An O atom (bonded to 1 Ga and 2 Zn; 3.77 Å from the defect) at interstitial H (charge -1; as a hydroxyl; nearest metals Ga at 2.4 Å, Zn at 2.5 Å, Zn at 2.5 Å, In at 2.6 Å and In at 3.1 Å) in InGaZnO4 (amorphous, low density, 5.24 g/cm³) was studied in r2SCAN (remark: not checked against measurements; a learned potential made the glass; metals trap two of the electrons, and in HSE06 such forms are almost never as stable as charge +1; includes a lasting rearrangement of the glass; without the cell's charged background, about 0.2 eV higher per unit of positive charge; with the core hole its sign may differ), where its initial-state oxygen 1s core-electron binding energy minus its mean value in the film without defects equals -0.53 eV and its initial-state O 1s core-level binding energy shift relative to the same atom in the defect-free structure equals -0.15 eV.